We ran HSE06 on tetragonal AgGaI4 (I-4) (P = 3 GPa) and found that its theoretical direct gap E_g,dir is 3.118 eV.